tungsten triselenide (WSe₃) (No. 191), pressure: 8 GPa
functional: PET-OMAD-S (machine-learned potential)
volume: 28 Å³/atom

LuVCd (No. 42)
functional: GGA-PBE
remark: doubtful: it includes the strain energy of another functional's geometry
formation enthalpy: 0.1 eV per atom

TiNiGe (No. 62), +2.4% (010) biaxial strain, out-of-plane dimension fixed
functional: GGA-PBEsol
energy difference ΔE with respect to the unstrained lattice: 16.06 meV per atom
⟨σ∥⟩ (tension positive): 8.447 GPa

WMo₂VTe₈ (No. 6), +2.4% (001) biaxial strain, out-of-plane dimension fixed
functional: PBE+D3(BJ)
calculated energy band gap: 0.0 eV

FeCoNi₂ (No. 65)
functional: PET-OMat-S (machine-learned potential)
remark: without LO-TO splitting
highest-frequency Γ mode without LO–TO splitting: 295 1/cm

Sn₂GeC (No. 156)
functional: SevenNet-l3i5 (machine-learned potential)
remark: without LO-TO splitting
highest-frequency Γ mode without LO–TO splitting: 452 1/cm

Mn₂AuZn (No. 123), uniaxial strain ε = -1.5% along [001]
functional: CHGNet 0.3.0 (machine-learned potential)
volume: 16 Å³/atom

Nb₂CN (No. 166), +1.6% strain along the [0001] axis, no transverse cell relaxation
functional: GGA-PBE
softest optical mode frequency at q = 0 (negative if unstable): 154.9 1/cm

Ba₄GeSeTe₄ (No. 160)
functional: GGA-PBE
hole conductivity effective mass (directional harmonic mean): 0.514 mₑ

CoMgF₄ (No. 65)
functional: LAK
remark: doubtful: it includes the strain energy of another functional's geometry
formation enthalpy: -3.2 eV per atom

TaWS₂Se₂ (No. 156), under biaxial strain of -3% in the (0001) plane
functional: PBE+D3(BJ)
density of states within about 0.2 eV of the Fermi energy: 0.456 states/eV per atom
energy difference ΔE with respect to the unstrained lattice: 29.33 meV per atom
⟨σ∥⟩ (tension positive): -8.310 GPa

NaCl-type cerium mononitride
functional: TPSS
remark: without LO-TO splitting
highest-frequency Γ mode without LO–TO splitting: 320 1/cm

CaSrF₄ (No. 166)
functional: GW (G0W0 from PBE)
calculated energy band gap: 10.2 eV

BeSc2P2Se (P-6m2)
functional: HSE
calculated energy band gap: 1.3 eV

TiPd2Ir (Fm-3m)
functional: GGA-PBEsol
density ρ: 12.75 g cm⁻³
mean nearest-neighbour distance: 2.675 angstrom
cell parameter a: 6.179 angstrom
avg. NN distance at the Ir site (8 neighbors): 2.675 angstrom

MgLa2TiO6 (P21/c), +0.75% shear strain between [010] and [100]
functional: GGA-PBEsol
mean nearest-neighbour distance: 2.052 angstrom
shortest center-to-vertex distance in the Mg coordination polyhedron: 2.054 angstrom
distance from Mg to its farthest first-shell neighbor: 2.077 angstrom

MnHg2Ga2 (Fmmm)
functional: MACE-MPA-0 (machine-learned potential)
remark: not the ground state
B0: 49 GPa

CoAl₂Cu (No. 187)
functional: PET-OMat-S (machine-learned potential)
softest optical mode frequency at q = 0 (negative if unstable): 93.08 1/cm

SnSiO₄ (No. 3), under biaxial strain of +1.6% in the (010) plane
functional: GGA-PBEsol
volume: 14 Å³/atom

niobium dioxide (NbO₂) (No. 141), pressure: 6 GPa
functional: WC
density of states within about 0.2 eV of the Fermi energy: 0.235 states/eV per atom

InGaAlP3 (Imm2)
functional: GGA-PBE
formation enthalpy: -0.4 eV per atom

NbMo₃C₂N₂ (No. 156), uniaxial strain ε = +1.6% along [112̄0]
functional: GGA-PBEsol
volume: 10 Å³/atom

FeCoB (No. 8), uniaxial strain ε = +1.6% along [010]
functional: PET-OMat-S (machine-learned potential)
energy difference ΔE with respect to the unstrained lattice: 1.712 meV per atom
uniaxial stress σ (positive in tension): 3.867 GPa

NaBiRu2O6 (Cmm2)
functional: GGA-PBE
formation enthalpy: -1.1 eV per atom